Simulation summary

Rh2Au3Zn3 [Pmma]; DFT-r2SCAN; D_calc 13.67 g/cc; ΔE vs. competing phases 47 meV/atom; atomisation energy per atom 3.45 eV atom⁻¹; electronic density of states at the Fermi level N(EF) 0.32 per eV per atom